Simulation summary

GGA-PBE gives orthorhombic CuLiS2 (100) (Pnnm, no. 58) (8.8 Å film) (remark: doubtful: it includes the strain energy of another functional's geometry) a surface energy of 0.25 J/m².
GGA-PBEsol gives a neutral Ti vacancy defect (Vac(Ti)) in cubic Co4NbTi (F-43m, no. 216) (24-atom cell) a density of states within about 0.4 eV of the Fermi level of 1.410 states/eV per atom and a spin polarisation near the Fermi level of -6.31 %.
PW91 gives the (110) surface of SnSe2 (I-42d) (8.2 Å film) an ionization energy of 5.85 eV.
GGA-PBEsol predicts that Sn substituting for Ga (next to 1 As and 3 Sb) in Ga3AsSb2 (P3m1) (1 in 12) has a density of states within about 0.4 eV of the Fermi level of 0.129 states/eV per atom.
GGA-PBEsol gives the (110) surface of Si3C2Ge (C2221) (13.6 Å film) a mean distance to the nearest neighbour of 2.002 Å, a distance between the film's outermost nuclei of 13.36 Å and a shortest distance between two atoms of 1.874 Å.
GGA-PBE gives tetragonal CdCoAs (100) (P4/nmm, no. 129) (6.0 Å film) a work function of 4.34 eV.
HSE06@PBE gives MgZn2S2Se (I-4m2) a calculated smallest direct gap of 2.944 eV.
SevenNet-0 (machine-learned potential) predicts that rhombohedral Ti2CdZnO6 (R3, no. 146) has a shear modulus (Hill average) of 43.92 GPa, a Young's modulus (Hill average) of 120.2 GPa, a highest zone-centre vibration of the computed cell of 679.3 cm⁻¹, an energy of mixing from ZnTiO3 and CdTiO3 in the R-3 structure of 8.448 meV/atom, a Poisson's ratio (Hill average) of 0.369 and a longitudinal speed of sound in a polycrystal of 6.277 km/s.